Calculated properties

Within rev-vdW-DF2, TiH(NH)* → TiH* + NH* on N/Ti-terminated TiN(100) is found to have a transition-state Ti–N bond length for the bond being broken of 3.92 Å, a transition-state imaginary-mode wavenumber with immobile slab atoms, sign dropped of 41 1/cm, a q_ads(TS), net Bader charge of -0.44 e and a ZPVE correction to the forward barrier height of -0.01 eV.